formula, space group, functional, result
CdHg2ZnS4, P1, MN15, theoretical VBM–CBM gap 2.70 eV
MgB2O4, I4/m, SevenNet-l3i5 (machine-learned potential), mean atomic volume 10.0 A^3/atom